Calculations on an O atom (bonded to 2 In and 1 Ga; 3.64 Å from the defect) at an O vacancy holding one H (charge +1; as H on metal; the missing O was bonded to 3 In; nearest metals In at 2.2 Å, In at 2.2 Å, In at 3.0 Å, Zn at 3.2 Å and In at 3.7 Å) in amorphous InGaZnO₄ with a low mass density of 4.75 g cm⁻³ with r²SCAN (remark: not checked against measurements; a learned potential made the glass; without the cell's charged background, about 0.2 eV higher per unit of positive charge; with the core hole its sign may differ) yield an initial-state O 1s core-level binding energy shift relative to the O average in the defect-free film of 0.01 eV and a change in the atom's initial-state O 1s binding energy on introducing the defect of 0.02 eV. With RPBE//rev-vdW-DF2, we obtain for HCO adsorbed on (110)-oriented molybdenum after prior adsorption of 2.3 C₅H₅ groups per nm² (1.75 nm² cell) (remark: the same calculation in rev-vdW-DF2 missed its lab check on clean surfaces) a ΔEf (vs. CH₄(g), H₂O(g), H₂(g)) of 1.27 eV. Calculations on a free-standing (111) slab, 1.11 nm thick, of cubic iridium (Ir) [Fm-3m] (5 atomic layers, with 7.8 N atoms/nm² adsorbed in an ordered layer on the top face) with PBEsol on rescaled r²SCAN geometries (remark: this method missed its lab check on elements' work functions) yield an electron work function W, mean of the top and bottom sides of 5.91 eV. With RPBE//r²SCAN+rVV10, we obtain for the reaction N-H* + SiHCl3 → N-SiHCl2* + HCl (first ligand exchange) on (0001) surface of β-Si₃N₄ covered by 6.0 NH₂ and 6.0 NH per nm² (1.50 nm² cell) (remark: not checked against measurements) an overall reaction energy, from separated reactants to separated products of 0.31 eV, a reaction energy ΔE, separated reactants → adsorbed products (before desorption) of 0.44 eV and an energy of desorption of the gaseous product of -0.13 eV. Calculations on the reaction In-O-H* + Hf(NMe2)4 → In-O-Hf(NMe2)3* + HNMe2 (next cycle's ligand exchange; following O-H* + InMe3 → O-InMe2* + CH4 and then O-InMe2* + H2O → O-InMe(OH)* + CH4 and then O-InMe(OH)* + H2O → O-In(OH)2* + CH4; the grafted In is bonded to one O and one OH of the surface) on α-cristobalite SiO₂(101) surface with a single-silanol density of 4.9 nm⁻² (1.63 nm² cell) with transition-state theory on ωB97M-V//r²SCAN+rVV10 (remark: r2SCAN+rVV10 missed its lab check on barriers; a barrierless path may exist; a lower path may exist; the products lie above the transition state) yield a common logarithm of the rate constant in s⁻¹ for the adsorbed reactant to cross the barrier at 100 °C of 5.0, a common logarithm of the rate constant in s⁻¹ for the adsorbed reactant to cross the barrier at 200 °C of 6.6, a common logarithm of the rate constant in s⁻¹ for the adsorbed reactant to cross the barrier at 300 °C of 7.6 and a common logarithm of the rate constant in s⁻¹ for the adsorbed reactant to cross the barrier at 400 °C of 8.3. Calculations on the reaction OH(surface) + HCl(g) → Cl(surface) + H2O(g) on hydroxylated monoclinic HfO2(001), with 7.6 bridging OH per nm², after replacing 7.6 OH per nm² by Cl (1.05 nm² cell) with HSE06//r²SCAN+rVV10 (remark: not checked against measurements) yield an average reaction energy from zero to this coverage of 0.20 eV and an interval-averaged reaction energy (coverage from 5.7/nm² to the current coverage) of 0.57 eV. With PBEsol (partly with r²SCAN force constants) + T-matrix and Boltzmann transport, we obtain for the Cd(Al) defect in α-alumina (charge -1, no free-carrier scattering, 1e20 defects/cm³, averaged over directions) (remark: the same calculation in r2SCAN missed its lab check on dopants that give free carriers; the defect's scattering is probably a little low; may not be converged in the phonon mesh) a LTC at 300 K with a 20 nm boundary MFP of 10.5 W/mK, a LTC at 300 K with a 100 nm boundary MFP of 15.8 W/mK and a LTC at 300 K with a 1000 nm boundary MFP of 21.9 W/mK. Calculations on free-standing TiO₂(001) (α-PbO₂-type parent phase, Pbcn, No. 60, thickness of 10 cation layers) (indexed on a 4.5 × 5.5 × 4.9 Å cell, bare) with one-shot HSE06 on r²SCAN+rVV10 orbitals and geometries (remark: not checked against measurements; the k-mesh can miss a band edge) yield an ionisation potential averaged over the two faces of 7.96 eV. With harmonic transition-state theory on rev-vdW-DF2, we obtain for chain-C6(ad) → 2 CCC(ad) on ruthenium (10-15) (chain-C6: a chain of bare carbon atoms) (remark: this method missed its lab check on barriers) a log10 kf(200 °C) in s⁻¹ of 2.4, a log10 kf(300 °C) in s⁻¹ of 4.3, a log10 kf(400 °C) in s⁻¹ of 5.6 and a log10 of the reverse rate coefficient in s⁻¹ per surface site at 300 °C, for unit coverages of the reacting species of 3.7. Calculations on the gas-phase dissociative ionization e⁻ + InBr3 → InBr2⁺ + Br + 2 e⁻ with CCSD(T)//ωB97X-D3(BJ) (remark: not checked against measurements) yield a thermodynamic energy threshold E_thr at 0 K of 10.96 eV. With r²SCAN, we obtain for 1L-SnSe in the SnS-type phase (at +4% strain along the zigzag axis with the other axis held, relaxed from a polar start) (remark: not checked against measurements) a length of the armchair lattice vector of 4.609 angstrom, a zigzag lattice parameter azz of 4.324 angstrom, a height difference h between the uppermost and lowermost atomic planes of 2.87 angstrom, an in-plane polar displacement of the cations along the armchair (AC) direction of 0.479 angstrom, an in-plane electric polarisation (P_2D) of 329 pC/m and a mean effective charge of a metal cation over its polar off-centre shift of 4.3 e. Calculations on wurtzite Ga0.75Sc0.25N with Al on 8.33% of the cation sites (stress-free, one quasi-random Ga32Sc12Al4N48 cell) with r²SCAN+rVV10 (remark: not checked against measurements) yield a static dielectric tensor component ε11 = ε22 at constant strain (3 ∥ c) of 10.23 and a c-axis static dielectric constant, strain-clamped of 12.44.